Computed values

When GeSi5 in Pmm2, No. 25 is calculated with TASK, the calculated widest gap near the Fermi level is 0.877 eV and the calculated gap between filled and empty levels is 0.877 eV. When Bi_Te (next to 4 Cd) in Cd3Mg3Se4Te2 in P3m1, No. 156 (on 1 of 8 sublattice sites) is calculated with HSE06, the calculated widest gap near the Fermi level is 0.525 eV and the calculated gap between filled and empty levels is 0.000 eV. We ran HSE06 on B_Al in ordered In0.375Ga0.375Al0.25P in P222, No. 16 (on 1 of 4 sublattice sites) and found that its calculated widest gap near the Fermi level is 2.052 eV and its calculated gap between filled and empty levels is 2.052 eV. We ran DD-r2SCANH on AcH6Rh in R-3m, No. 166 and found that its calculated widest gap near the Fermi level is 3.699 eV and its calculated gap between filled and empty levels is 3.699 eV.